W/a-Al2O3/W junction with (110)-oriented electrodes, mean line of the regular W atoms inside the electrode in a stack
functional: PBEsol on r²SCAN geometries
remark: one small model of the interface; the stack has a lower, rebuilt form
standard deviation of the initial-state W 4f core-level shift across atoms: 0.02 eV